Simulation summary

fragmentation of adsorbed SiBrN(CH3)2 into N(CH3)2 and SiBr adspecies on Si-terminated TiSi2(111), Strukturbericht C54
functional: rev-vdW-DF2
d(N–Si) at the transition state for the bond being cleaved: 2.15 angstrom
magnitude of the imaginary frequency at the transition state in the rigid-slab approximation: 29 cm⁻¹
net Bader charge of the adsorbate at the transition state: -0.79 e
ZPE correction to the forward barrier: -0.02 eV